At the r²SCAN level, Au3AgSc2 [P4mm, No. 99] shows a zz component of the Ag electric-field-gradient tensor in its principal axis system of -4.33 ×10²¹ V/m² and an Ag quadrupolar asymmetry parameter ηQ of 0.00.
At the r²SCAN level, Co2PtS4 [Fd-3m] shows a zz component of the Co electric-field-gradient tensor in its principal axis system of -2.14 ×10²¹ V/m², a Co quadrupolar asymmetry parameter ηQ of 0.00, a magnitude of e²qQ/h at the Co site of 21.7 MHz, a highest NQR transition frequency for Co of 4.65 MHz, a zz component of the Pt electric-field-gradient tensor in its principal axis system of 0.00 ×10²¹ V/m² and a zz component of the S electric-field-gradient tensor in its principal axis system of 5.04 ×10²¹ V/m².